* Co1 Pt1 Zn2 [Fm-3m], point defect Cu_Zn, 1-in-16 replacement: r2SCAN (remark: doubtful) degree of spin polarisation around EF -32.21 %, cell spin magnetic moment 12.13 μB, maximum spin magnetic moment on a single atom 1.712 μB
* Co1 Cu2 Ni3, slab cut parallel to the (0001) plane, ~12 Å thick, outermost Ni replaced by Pt: r2SCAN (remark: doubtful) degree of spin polarisation around EF -56.14 %
* Nb2 S8 V1 W1 [Pmm2], neutral vanadium on the Nb site (site 2 of 2), calculated in a cell of 24 atoms: r2SCAN+D3(BJ) (remark: doubtful) degree of spin polarisation around EF -33.67 %
* Al3 Fe4 V1 [P4/mmm]: PBEsol (remark: doubtful: the average over energy may be far from the value at the Fermi level itself, and can even change the other way) degree of spin polarisation around EF -42.29 %
* Cu3 Ni1 Pt2(001) surface [I41/amd], 5.5 Å thick film: r2SCAN+rVV10 degree of spin polarisation around EF -52.21 %, maximum spin magnetic moment on a single atom 0.882 μB
* Fe9 Sc1 W2 [R-3m], point defect V_W^{0}, calculated in a cell of 36 atoms: PBEsol degree of spin polarisation around EF -2.27 %, cell spin magnetic moment 34.03 μB, maximum spin magnetic moment on a single atom 1.809 μB
* La2 O1 Y2 [P4/mmm], point defect Gd_Y (14-fold site), 1-in-12 replacement: r2SCAN degree of spin polarisation around EF -1.80 %, cell spin magnetic moment 7.644 μB, maximum spin magnetic moment on a single atom 7.139 μB
* Mn1 Ni3 [I4/mmm]: PBEsol (remark: not the ground state; doubtful) degree of spin polarisation around EF 7.05 %
* Hf5 Mn1 Rh4(110) surface [P4/mmm], 9.0 Å thick film: r2SCAN+rVV10 degree of spin polarisation around EF 1.50 %, maximum spin magnetic moment on a single atom 3.601 μB
* Ag1 Cu4 Ni1(10-10) surface [P-3m1], 6.7 Å thick film: HSE06 degree of spin polarisation around EF -7.05 %, maximum spin magnetic moment on a single atom 0.900 μB
* Fe11 Si5 [Pm-3m], point defect Ge_Si (site 2 of 3), 1-in-10 replacement: HSE06 (remark: doubtful: the average over energy may be far from the value at the Fermi level itself, and can even change the other way) degree of spin polarisation around EF -39.83 %
* Ir1 O3 Sr2, slab cut parallel to the (100) plane, about 7 Å thick, orientation given in the ordered crystal's axes, with copper in place of the outermost iridium: r2SCAN (remark: doubtful) degree of spin polarisation around EF -9.69 %, maximum spin magnetic moment on a single atom 0.274 μB